First-principles data

Calculations on SiO2(101)-supported Al_3 (α-cristobalite phase, 2.4 –OSiMe3 and 2.4 –OH per nm² of surface) (most stable flat-lying geometry) with r2SCAN+rVV10 (remark: the flat form isn't level) yield a shortest Al-Al distance within the cluster of 2.49 Å, a shortest distance to a surface H atom of 3.11 Å, a net Bader charge on the cluster of 0.08 e, a net Hirshfeld spin moment on the cluster of 0.9 μB and an adhesion energy against the free cluster frozen in this shape (positive if bound) of 0.30 eV. With r2SCAN+rVV10, we obtain for Al_4 on hydroxylated m-HfO2(-111) (2.3 terminal and 2.3 bridging OH groups per nm²) (minimum-energy piled-up or vertical arrangement) a shortest Al-Al distance within the cluster of 2.42 Å, a shortest distance to a surface O atom of 1.82 Å, a net Bader charge on the cluster of 1.68 e, a net Hirshfeld spin moment on the cluster of 0.0 μB and an adhesion energy against the free cluster frozen in this shape (positive if bound) of 4.99 eV. With r2SCAN+rVV10, we obtain for a 4-atom Al nanocluster on a single-layer 1T-SnS2 nanosheet (most stable flat-lying geometry) (remark: the flat form isn't level) a shortest Al-Al distance within the cluster of 2.57 Å, a shortest distance to a surface S atom of 2.31 Å, a net Bader charge on the cluster of 4.90 e, a net Hirshfeld spin moment on the cluster of 0.0 μB and an adhesion energy against the free cluster frozen in this shape (positive if bound) of 6.46 eV. Calculations on a 4-atom Al cluster on TiN(111) terminated by a complete F layer at the positions of the next N layer (most stable flat-lying geometry) with r2SCAN+rVV10 (remark: an idealized termination) yield a shortest Al-Al distance within the cluster of 2.54 Å, a shortest distance to a surface F atom of 3.41 Å, a net Bader charge on the cluster of 0.13 e, a net Hirshfeld spin moment on the cluster of 2.0 μB and an adhesion energy against the free cluster frozen in this shape (positive if bound) of 0.43 eV.